First-principles data

amorphous oxide of In and Ga in the atomic ratio 2:1, In atom (bonded to 6 O; 3.41 Å from the defect) at an O vacancy holding one H (charge -1; as H on metal; the missing O was bonded to 2 In and 1 Ga; nearest metals Ga at 1.5 Å, In at 2.0 Å, In at 2.6 Å, In at 3.2 Å and Ga at 3.2 Å); HSE06 on r2SCAN geometries (remark: such values missed their lab check, which had only other elements; a learned potential made the glass; it may ionize in a larger cell; metals trap two of the electrons, and in HSE06 such forms are almost never as stable as charge +1; the sign means little, as η is near 1); ¹¹⁵In quadrupolar coupling constant C_Q -198 MHz